Calculated properties

We ran DFT-r2SCAN on a complex of a silicon vacancy and boron at the germanium position (VSi–BGe) in zinc-blende SiGe (C_3v configuration, 0 charge state, in the ordered alloy) (remark: may depend on the cell's size and k-points) and found that its interatomic distance d_B–Si from the defect B, averaged over 3 adjacent Si atoms is 2.030 Å and its total magnetic moment (spin contribution) is 1 μB.

We ran HISS on O vacancy near the amorphous HfO₂/amorphous SiO₂ interface (a-SiO₂ side of interface 1, d = 0.8 Å) (remark: one site in one model; a nearby site is lower; a lower state of another sort isn't counted; includes a wider rearrangement of the stack; an unsure charge correction; the same calculation in HSE06 missed its lab check) and found that its Fermi level above the amorphous HfO₂ VBM at which charge states 0 and -2 have equal formation energy is 6.14 eV.

We ran optB88-vdW on rev-vdW-DF2 geometries on an ordered monolayer of the phosphonic acid C18H39O3P (R-PO(OH)2 → RPO3* + H2, R = octadecyl) on pristine (111) facet of Pt (packing density 4.28 molecules/nm², 2 per supercell) (remark: this kind of calculation missed its lab check; such changes were mostly too negative; noisy by about 0.05 eV) and found that its work function shift relative to the uncoated surface is -1.47 eV.

When Mg on Ga's site next to Mn on Ga's site in wurtzite GaN [P63mc] (charge -1, spin 2, about Cs symmetry, nucleus: Mn with 4 N at 1.89 to 2.02 Å, part of the defect and with the most spin) is calculated with r2SCAN on HSE06 geometries (remark: not checked against measurements), the ⁵⁵Mn quadrupole coupling constant CQ is 50.9 MHz.

When oxygen vacancy in amorphous InGaZnO₄ (cooling rate 270 K/ps) (S5 (168-atom structural model)) is calculated with HISS (remark: a learned potential made the glass; not checked against measurements), the (+2/0) charge transition level below the conduction band minimum, between the most stable site of each charge state is 0.50 eV.

We ran r2SCAN ΔSCF on a complex of scandium at the zirconium position and scandium at the zirconium position (ScZr–ScZr) in m-ZrO₂ (charge 0, atom: Sc with 7 O at 2.08 to 2.31 Å, part of the defect) (remark: such values missed their lab check, which had only other elements) and found that its Sc 2p core-level binding energy shift relative to substitutional Sc on the Zr site in charge state -1 is 0.30 eV, its initial-state contribution to the Sc 2p core-level shift relative to substitutional Sc on the Zr site in charge state -1 is 0.35 eV and its core-hole screening contribution to the Sc 2p binding-energy shift with respect to substitutional Sc_Zr with charge -1 is -0.05 eV.

When an O atom (bonded to 2 In and 1 Ga; 2.89 Å from the defect) at an O vacancy holding one H (charge -1; as H on metal; the missing O was bonded to 2 In and 2 Ga; nearest metals Ga at 1.6 Å, In at 2.1 Å, Ga at 2.2 Å, In at 2.8 Å and Zn at 3.4 Å) in a-In–Ga–Zn–O with cation ratio In:Ga:Zn = 3:2:1 is calculated with DFT-r2SCAN (remark: not checked against measurements; a learned potential made the glass; it may ionize in a larger cell; metals trap two of the electrons, and in HSE06 such forms are almost never as stable as charge +1; without the cell's charged background, about 0.2 eV higher per unit of positive charge; with the core hole its sign may differ), the initial-state O 1s core-level binding energy shift relative to the O average in the defect-free film is -0.35 eV and the ΔEB(O 1s, initial state) with respect to the same site in the defect-free cell is 0.03 eV.

We ran r2SCAN+rVV10//rev-vdW-DF2 on the H-transfer step from adsorbed CHCHCHC to the Ir(100) surface, CHCHCHC* → CCHCHC* + H* (remark: not checked against measurements) and found that its reaction energy with each species adsorbed separately is -0.32 eV.

We ran HSE06 on r2SCAN geometries on an O atom (neighbours Ga at 1.86 Å (which has 4 O), Ga at 1.89 Å (4 O), Ga at 1.95 Å (3 O); 3.18 Å from the defect) at an O vacancy (charge 0; the missing O was bonded to 2 Ga and 1 Zn; nearest metals Zn at 1.6 Å, Ga at 1.7 Å, Ga at 2.4 Å, Ga at 3.1 Å and Ga at 3.2 Å) in amorphous ternary oxide containing gallium and zinc in a mole ratio of 2 to 1 (remark: such values missed their lab check; a learned potential made the glass) and found that its oxygen-17 quadrupolar coupling C_Q is 5.38 MHz and its electric-field-gradient (EFG) asymmetry η is 0.24.

We ran r2SCAN+rVV10 on the reaction TiCl4 → TiCl3* + Cl* (dissociative adsorption) on bare TiN(100) (1.16 nm² cell) (remark: a structure isn't fully relaxed) and found that its ΔE_ZPE of the intrinsic activation barrier (adsorbed state → TS) is -0.03 eV, its ZPE contribution to the saddle-point energy relative to the separated reactants is 0.03 eV and its zero-point energy correction to the reaction energy from the separated reactants to the product is 0.04 eV.

We ran PBEsol on HSE06 geometries on a complex of zinc at the aluminum position and carbon at the oxygen position (ZnAl–CO) in alpha-Al₂O₃ (charge -1, spin 1, about C1 symmetry, nucleus: O with 4 Al at 1.84 to 1.97 Å, 2.71 Å from the atom with the most spin) and found that its isotropic ¹⁷O HFCC is -12.9 MHz, its anisotropic ¹⁷O hyperfine coupling constant b (A∥ = a + 2b) is -3.47 MHz, its nuclear quadrupole coupling constant of ¹⁷O is 2.01 MHz and its N↑ − N↓ in the atom's Voronoi cell is 0.046 electrons.

We ran ωB97M-V//ωB97X-D3(BJ) on the gas-phase conversion of Ta(NH₂)Cl₄ to Ta(NH₂)₂Cl₃ via protonolysis by NH₃ with release of HCl (remark: this method missed its lab check on transition metals' reaction enthalpies) and found that its ΔHr(T = 298 K) is 38.8 kJ/mol, its ΔrG(100 °C, 1 bar) is 38.9 kJ/mol, its ΔrG(200 °C, 1 bar) is 38.4 kJ/mol, its ΔrG(300 °C, 1 bar) is 37.7 kJ/mol and its ΔrG(400 °C, 1 bar) is 36.7 kJ/mol.

We ran HSE06 on r2SCAN geometries on an O atom (neighbours In at 2.16 Å (which has 6 O), In at 2.19 Å (6 O), In at 2.19 Å (4 O), In at 2.35 Å (6 O); 2.59 Å from the defect) at interstitial H (charge -1; as H on metal; nearest metals In at 1.9 Å, In at 2.7 Å, In at 2.9 Å, In at 3.1 Å and In at 3.2 Å) in In₂O₃ in the amorphous state (remark: such values missed their lab check; a learned potential made the glass; usually not the lowest form at this charge; the sign means little, as η is near 1) and found that its oxygen-17 quadrupolar coupling C_Q is -0.98 MHz and its electric-field-gradient (EFG) asymmetry η is 1.

We ran DD-PBE0 on HSE06 geometries on gold on a lattice site (AuC) in cubic diamond (C) (charge -2, spin 1/2, about Cs symmetry, nucleus: C with 4 C at 1.52 to 1.55 Å, 5.36 Å from the atom with the most spin) and found that its ¹³C Fermi contact term a is 18.7 MHz, its anisotropic ¹³C HFC A_aniso (A∥ = A_iso + 2A_aniso) is 1.44 MHz and its N↑ − N↓ in the atom's Voronoi cell is 0.012 electrons.

When oxygen at the phosphorus position (OP) in tetragonal AlInP₂ [No. 115] is calculated with r2SCAN with HSE06 band edges (remark: such peaks were too low in GaN; this method missed its lab check on levels), the PL peak position for radiative electron capture by the +1 charge state is 0.70 eV.

We ran DFT-PBEsol on a 3-atom Nb cluster on bare WC(0001), ending in W (lowest form found, unreacted with the surface) (remark: the same calculation in r2SCAN+rVV10 missed its lab check; the program warned about an electronic state) and found that its Eb/n relative to isolated gas-phase atoms (positive = bound) is 6.95 eV.